monoclinic GeSSeSn (space group Pm) by LDA -> calculated band gap 0.58 eV
tetragonal Ba₂CaO₁₂SrTi₄ (space group I4/mmm) by B3LYP -> calculated band gap 3.58 eV
monoclinic Hf₃S₂Se₂Te₂ (space group C2/m), 2D slab, 2 layers by LDA -> calculated band gap 0.00 eV
orthorhombic CHf₂N₂Ti(010) slab (space group Imm2), 6.8 Å film by r²SCAN -> calculated band gap 0.00 eV